Computed values

* cubic SrTiO3 (strontium titanium oxide) [Pm-3m], fixed SrHfO3 cell: DFT-PBE mean NN distance 2.241 Å, avg. NN distance at the Ti site (6 neighbors) 2.069 Å
* trigonal TaWN [P3m1], fixed TaWC cell: DFT-PBE mean NN distance 2.163 Å, avg. NN distance at the N site (6 neighbors) 2.170 Å
* monoclinic Sn5O6 [P21/c], +3.6% [001] uniaxial strain, lateral dimensions fixed: rev-vdW-DF2 mean NN distance 2.103 Å, shortest center-to-vertex distance in the O coordination polyhedron 2.087 Å, maximum first-shell O–neighbour separation r_max 2.157 Å
* SnSb2Te4, sheet, biaxial in-plane strain ε = +0.75%: DFT-r2SCAN mean NN distance 3.074 Å, distance between the outermost atomic planes 11.01 Å, shortest center-to-vertex distance in the Sb coordination polyhedron 3.012 Å, maximum first-shell Sb–neighbour separation r_max 3.209 Å
* NbWSe4 [P-6m2], on the lattice of NbWS4: rev-vdW-DF2 mean NN distance 2.538 Å, avg. NN distance at the Se site (3 neighbors) 2.538 Å
* ordered ZrSTe0.75Se0.25, sheet, fixed Sn4S4Te3Se cell: DFT (LDA) mean NN distance 2.623 Å, distance between the outermost atomic planes 3.185 Å, avg. NN distance at the Zr site (6 neighbors) 2.678 Å
* Sb4Se3Te3, sheet, +2.25% uniaxial strain along a shortest lattice vector, other dimensions held: DFT-PBE mean NN distance 2.919 Å, distance between the outermost atomic planes 7.204 Å, shortest center-to-vertex distance in the Sb coordination polyhedron 2.803 Å, maximum first-shell Sb–neighbour separation r_max 3.167 Å
* tetragonal LiNbO3 (lithium metaniobate) [P4mm], under +3.38% shear between [001] and [110]: DFT-PBEsol mean NN distance 1.918 Å, shortest center-to-vertex distance in the O coordination polyhedron 1.792 Å, maximum first-shell O–neighbour separation r_max 2.104 Å
* orthorhombic strontium difluoride, under +2.4% shear between [001] and [010]: DFT-PBE mean NN distance 2.489 Å, shortest center-to-vertex distance in the F coordination polyhedron 2.470 Å, maximum first-shell F–neighbour separation r_max 2.641 Å
* CuAu-ordered Ga0.5Al0.5N [P-4m2], under +4.5% shear between [110] and [001]: DFT-PBEsol mean NN distance 1.897 Å, shortest center-to-vertex distance in the N coordination polyhedron 1.885 Å, maximum first-shell N–neighbour separation r_max 1.960 Å
* WSSe, sheet, biaxial in-plane strain ε = -1.2%: DFT-PBEsol mean NN distance 2.436 Å, distance between the outermost atomic planes 3.273 Å, shortest center-to-vertex distance in the Se coordination polyhedron 2.514 Å, maximum first-shell Se–neighbour separation r_max 2.514 Å
* cubic CoFe2O4 (cobalt ferrite) [Fd-3m], under biaxial strain of -3% in the (001) plane, other dimensions fixed: DFT-PBEsol mean NN distance 1.858 Å, shortest center-to-vertex distance in the Co coordination polyhedron 1.843 Å, maximum first-shell Co–neighbour separation r_max 1.843 Å
* monoclinic Al6P3AsSb2 [Pm], fixed Ga6P3AsSb2 cell: DFT-PBEsol mean NN distance 2.417 Å, avg. NN distance at the Al site (4 neighbors) 2.474 Å
* SmLaRh2Ni2 [Imm2], on the lattice of SmLaRh2Pt2: DFT-PBEsol mean NN distance 2.833 Å, avg. NN distance at the Ni site (6 neighbors) 2.690 Å
* rhombohedral Li9P2N [R-3m], under biaxial strain of +3% in the (10-10) plane, other dimensions fixed: DFT-PBEsol mean NN distance 2.217 Å, shortest center-to-vertex distance in the Li coordination polyhedron 1.941 Å, maximum first-shell Li–neighbour separation r_max 2.703 Å
* TiCo2Al2 [I4mm], +2% uniaxial strain along [100], other dimensions held: DFT-PBEsol mean NN distance 2.479 Å, shortest center-to-vertex distance in the Ti coordination polyhedron 2.521 Å, maximum first-shell Ti–neighbour separation r_max 3.006 Å
* cubic PbZrO3 (lead zirconium oxide) [Pm-3m], fixed PbTiO3 cell: DFT-PBEsol mean NN distance 2.123 Å, avg. NN distance at the Zr site (6 neighbors) 1.961 Å
* ordered Sn0.5Ge0.5Te, sheet: DFT-PBE mean NN distance 2.829 Å, distance between the outermost atomic planes 3.048 Å, lattice constant a 4.378 Å, b-axis lattice constant 4.581 Å, Te-site bond distance averaged over the first neighbor shell 3.021 Å
* calcite-type zinc(II) carbonate, under biaxial strain of +1.6% in the (0001) plane, other dimensions fixed: DFT-r2SCAN mean NN distance 1.459 Å, shortest center-to-vertex distance in the C coordination polyhedron 1.289 Å, maximum first-shell C–neighbour separation r_max 1.289 Å
* α-quartz germanium oxide [P3221]: DFT-PBEsol (remark: doubtful) mean NN distance 1.769 Å
* trigonal BaSnCO [P3m1], fixed PbSnCO cell: rev-vdW-DF2 mean NN distance 2.208 Å, avg. NN distance at the Ba site (3 neighbors) 2.395 Å
* tetragonal MnCuCd2 [P4/mmm], fixed MnCuZn2 cell: DFT-PBE mean NN distance 2.619 Å, avg. NN distance at the Cd site (12 neighbors) 2.659 Å
* tetragonal LaGaO3 (lanthanum gallium oxide) [I4/mcm], fixed LaAlO3 cell: DFT-PBE mean NN distance 2.034 Å, avg. NN distance at the Ga site (6 neighbors) 1.937 Å
* hexagonal KSnP [P63mc], fixed KSnAs cell: DFT-r2SCAN mean NN distance 2.885 Å, avg. NN distance at the P site (3 neighbors) 2.690 Å